Computed values

Na5Nd4Si4O16F (I-4, tetragonal), Al_Si, at the chemical potential limit most favorable to the defect by r²SCAN with HSE06 band edges → formation energy with the Fermi level at midgap 0.07 eV
Li2HPO3·H2O (P21/c, monoclinic), Li_i, reservoirs: phases into which the host would decompose by r²SCAN+rVV10 with HSE06 band edges (remark: further charges may be stable) → formation energy with the Fermi level at midgap 1.47 eV
ZnCN2 (I-42d), N on Zn's site, in equilibrium with the phases into which the crystal would decompose by r²SCAN with HSE06 band edges → formation energy with the Fermi level at midgap 5.19 eV
ordered Mg0.25Hg0.5Cd0.25Te (I-42m, tetragonal), Li_Mg, at the chemical potential limit most favorable to the defect by r²SCAN+rVV10 with HSE06 band edges → formation energy with the Fermi level at midgap 0.29 eV
YScO2Se (P21/m, monoclinic), O_Se, at the chemical potential limit most favorable to the defect by r²SCAN with HSE06 band edges → formation energy with the Fermi level at midgap 2.15 eV
2H-WSe2 (P63/mmc, hexagonal), Sn_Se, at the chemical potential limit most favorable to the defect by r²SCAN+rVV10 with HSE06 band edges → formation energy with the Fermi level at midgap 2.29 eV
Sr3AlSb3 (Cmce, orthorhombic), Co_Al, at the chemical potential limit most favorable to the defect by r²SCAN+rVV10 with HSE06 band edges → formation energy with the Fermi level at midgap 1.29 eV
ZnPdF6 (R-3, rhombohedral), F_i, at the chemical potential limit most favorable to the defect by r²SCAN with HSE06 band edges → formation energy with the Fermi level at midgap 2.64 eV